First-principles data

| compound | functional | remark | static k value |
|---|---|---|---|
| melt-quenched amorphous HfAlZrOxNy (Hf:Al:Zr = 49:29:22, O:N = 55:45) | r²SCAN | a learned potential made the glass | 21.921 |
| melt-quenched amorphous Si0.57C0.28N0.15 (ρ = 2.334 g/cm³) | r²SCAN | a learned potential made the glass | 13.308 |
| melt-quenched amorphous In0.88W0.12O1.68 | r²SCAN | a learned potential made the glass | 17.652 |
| melt-quenched amorphous Hf0.54La0.28Mg0.18O1.68 | r²SCAN | a learned potential made the glass | 20.032 |